DFT results

Cu4 Fe1 Se4 (#121) / r2SCAN meta-GGA / net magnetic moment μ 0.44 μB/atom
Be1 Cr1 Er3 S7 (#173) / r2SCAN shifted to the HSE06 gap / index of refraction at 589 nm for light polarized perpendicular to the c-axis 2.87 / refractive index along the c axis at 589 nm 3.06